{"formula": "a regular Si-Si bond near the interface of SiO2 on Si0.5Ge0.5(001) strained to Si", "case": "1.6 Å into the Si0.5Ge0.5 from interface 1, total charge 0, reaction: among the atoms of Si-Si + H2O, a step that breaks Si-Si and O-H and forms Si-O, Si-H and Si-O", "xc": "RPBE + transition-state theory with a kT/h prefactor", "remark": "one path at one site in one model; a more direct path may be much lower; not checked against measurements", "log10 of the zero-point-energy-corrected forward reaction frequency in Hz (s⁻¹) at 125 °C": -14.3, "log10 of the zero-point-energy-corrected forward reaction frequency in Hz (s⁻¹) at 400 °C": -3.0, "log10(k_rev/s⁻¹) with zero-point energy correction at 125 °C": -10.1, "log10(k_rev/s⁻¹) with zero-point energy correction at 400 °C": -0.5}
{"formula": "near-interfacial N-centered dangling bond (back-bond atoms: 2 Si) in a nitrided-SiO2-on-Si(110) structure", "case": "0.3 Å into the amorphous SiO2 from interface 2, total charge 0, reaction: N-H → bare N + H in a nearby bond", "xc": "r2SCAN + transition-state theory with a kT/h prefactor", "remark": "one path at one site in one model; not checked against measurements", "log10 of the zero-point-energy-corrected forward reaction frequency in Hz (s⁻¹) at 125 °C": -22.9, "log10 of the zero-point-energy-corrected forward reaction frequency in Hz (s⁻¹) at 400 °C": -8.0, "log10(k_rev/s⁻¹) with zero-point energy correction at 125 °C": 1.2, "log10(k_rev/s⁻¹) with zero-point energy correction at 400 °C": 6.2}
{"formula": "C3≡Si• dangling bond near the SiO2/4H-SiC(11-20) interface", "case": "0.8 Å into the 4H-SiC from interface 1, total charge 0, reaction: Si• + H2 → Si-H + H", "xc": "HSE06 + transition-state theory with a kT/h prefactor", "remark": "one path at one site in one model; this method missed its lab check", "log10 of the zero-point-energy-corrected forward reaction frequency in Hz (s⁻¹) at 125 °C": 5.6, "log10 of the zero-point-energy-corrected forward reaction frequency in Hz (s⁻¹) at 400 °C": 8.8}
{"formula": "oxygen vacancy near the a-SiO2/a-InGaZnO4 interface", "case": "5.9 Å into the amorphous SiO2 from interface 2, total charge +1, reaction: Si-H-Si → Si-Si + H on a nearby anion", "xc": "r2SCAN + transition-state theory with a kT/h prefactor", "remark": "one path at one site in one model; not checked against measurements", "log10 of the zero-point-energy-corrected forward reaction frequency in Hz (s⁻¹) at 125 °C": -14.1, "log10 of the zero-point-energy-corrected forward reaction frequency in Hz (s⁻¹) at 400 °C": -2.8, "log10(k_rev/s⁻¹) with zero-point energy correction at 125 °C": -8.1, "log10(k_rev/s⁻¹) with zero-point energy correction at 400 °C": 0.7}
{"formula": "Si(001) surface covered with Si4O5N2", "case": "Si dangling bond (backed by three Si, a centre of the Pb family) near the interface, 0.9 Å into the Si from interface 1, total charge 0, reaction: Si-H + H′2 → Si-H′ + HH′", "xc": "r2SCAN+rVV10 + transition-state theory with a kT/h prefactor", "remark": "one path at one site in one model; the same calculation in HSE06 missed its lab check", "log10 of the zero-point-energy-corrected forward reaction frequency in Hz (s⁻¹) at 125 °C": -11.3, "log10 of the zero-point-energy-corrected forward reaction frequency in Hz (s⁻¹) at 400 °C": -1.2, "log10(k_rev/s⁻¹) with zero-point energy correction at 125 °C": -10.1, "log10(k_rev/s⁻¹) with zero-point energy correction at 400 °C": -0.5}
{"formula": "oxygen vacancy near the HfO2/Si(001) interface", "case": "0.3 Å into the amorphous HfO2 from interface 1, the upper (001) face of Si against HfO2, total charge 0, reaction: among the atoms of the O vacancy + H2, a step that breaks Si-H, Si-H and O-Hf and forms Si-H and Si-H", "xc": "HISS + transition-state theory with a kT/h prefactor", "remark": "one path at one site in one model; a more direct path may be much lower; not checked against measurements", "log10 of the zero-point-energy-corrected forward reaction frequency in Hz (s⁻¹) at 125 °C": -3.3, "log10 of the zero-point-energy-corrected forward reaction frequency in Hz (s⁻¹) at 400 °C": 3.5, "log10(k_rev/s⁻¹) with zero-point energy correction at 125 °C": 0.4, "log10(k_rev/s⁻¹) with zero-point energy correction at 400 °C": 5.7}
{"formula": "regular Al-O bonding site near the all-amorphous interface of Al2O3 on InGaZn4O7", "case": "0.9 Å into the amorphous Al2O3 from interface 1, total charge 0, reaction: Al-O + H2 → Al-H + H-O", "xc": "r2SCAN+rVV10 + transition-state theory with a kT/h prefactor", "remark": "one path at one site in one model; the reactants have a lower arrangement; not checked against measurements", "log10 of the zero-point-energy-corrected forward reaction frequency in Hz (s⁻¹) at 125 °C": 1.9, "log10 of the zero-point-energy-corrected forward reaction frequency in Hz (s⁻¹) at 400 °C": 6.6}
{"formula": "oxygen vacancy near the a-HfO2/a-InGa3Zn2O8 interface", "case": "1.7 Å into the amorphous InGa3Zn2O8 from interface 2, total charge +1, reaction: H in the O vacancy → the vacancy + H on a nearby anion", "xc": "HISS + transition-state theory with a kT/h prefactor", "remark": "one path at one site in one model; more than one step, with one saddle converged; not checked against measurements", "log10 of the zero-point-energy-corrected forward reaction frequency in Hz (s⁻¹) at 125 °C": -1.7, "log10 of the zero-point-energy-corrected forward reaction frequency in Hz (s⁻¹) at 400 °C": 4.5, "log10(k_rev/s⁻¹) with zero-point energy correction at 125 °C": -3.2, "log10(k_rev/s⁻¹) with zero-point energy correction at 400 °C": 3.6}
{"formula": "near-interface trivalent silicon (two Si back bonds, one O back bond), HfO2/SiO2 bilayer on Si(001)", "case": "0.6 Å into the Si from interface 1, the upper (001) face of Si against SiO2, total charge 0, reaction: Si• + H2 → Si-H + H", "xc": "RPBE + transition-state theory with a kT/h prefactor", "remark": "one path at one site in one model; the released atom ends up bonded, not free; the same calculation in HSE06 missed its lab check", "log10 of the zero-point-energy-corrected forward reaction frequency in Hz (s⁻¹) at 125 °C": -0.2, "log10 of the zero-point-energy-corrected forward reaction frequency in Hz (s⁻¹) at 400 °C": 5.4, "log10(k_rev/s⁻¹) with zero-point energy correction at 125 °C": 7.4, "log10(k_rev/s⁻¹) with zero-point energy correction at 400 °C": 9.9}
{"formula": "an O vacancy near the interface of amorphous Al2O3 on amorphous InGa3Zn2O8", "case": "0.7 Å into the amorphous Al2O3 from interface 1, total charge 0, reaction: the O vacancy + H2 → 2 H on its cations", "xc": "HISS + transition-state theory with a kT/h prefactor", "remark": "one path at one site in one model; the reactants have a lower arrangement; not checked against measurements", "log10 of the zero-point-energy-corrected forward reaction frequency in Hz (s⁻¹) at 125 °C": 8.5, "log10 of the zero-point-energy-corrected forward reaction frequency in Hz (s⁻¹) at 400 °C": 10.5}
{"formula": "Si dangling bond with three Si back-bonds near the SiO2/Si0.75Ge0.25(001) interface, the Si0.75Ge0.25 strained to Si", "case": "0.8 Å into the Si0.75Ge0.25 from interface 2, total charge 0, reaction: Si-H → bare Si + H on a nearby anion", "xc": "HSE06 + transition-state theory with a kT/h prefactor", "remark": "one path at one site in one model; this method missed its lab check", "log10 of the zero-point-energy-corrected forward reaction frequency in Hz (s⁻¹) at 125 °C": -22.2, "log10 of the zero-point-energy-corrected forward reaction frequency in Hz (s⁻¹) at 400 °C": -7.6}
{"formula": "near-interface V_O, monoclinic HfO2(001) on amorphous SiO2", "case": "2.2 Å into the amorphous SiO2 from interface 1, total charge 0, reaction: among the atoms of Si-Si + HF, a step that breaks Hf-F, O-Si, Si-F, Si-O and Si-H and forms Si-H and Si-F", "xc": "HSE06 + transition-state theory with a kT/h prefactor", "remark": "one path at one site in one model; a more direct path may be much lower; not checked against measurements", "log10 of the zero-point-energy-corrected forward reaction frequency in Hz (s⁻¹) at 125 °C": -16.3, "log10 of the zero-point-energy-corrected forward reaction frequency in Hz (s⁻¹) at 400 °C": -4.1, "log10(k_rev/s⁻¹) with zero-point energy correction at 125 °C": 7.8, "log10(k_rev/s⁻¹) with zero-point energy correction at 400 °C": 10.1}
{"formula": "a Si dangling bond (backed by one Ge, one O and one Si) near the interface of HfO2/SiO2 on Si0.75Ge0.25(001) strained to Si", "case": "0.6 Å into the Si0.75Ge0.25 from interface 1, the upper (001) face of Si0.75Ge0.25 against SiO2, total charge 0, reaction: among the atoms of Si-Cl + H2O, a step that breaks Si-Cl and O-H and forms Si-O, Hf-Cl and O-H", "xc": "r2SCAN+rVV10 + transition-state theory with a kT/h prefactor", "remark": "one path at one site in one model; a more direct path may be much lower; not checked against measurements", "log10 of the zero-point-energy-corrected forward reaction frequency in Hz (s⁻¹) at 125 °C": -10.8, "log10 of the zero-point-energy-corrected forward reaction frequency in Hz (s⁻¹) at 400 °C": -0.9, "log10(k_rev/s⁻¹) with zero-point energy correction at 125 °C": -36.4, "log10(k_rev/s⁻¹) with zero-point energy correction at 400 °C": -16.0}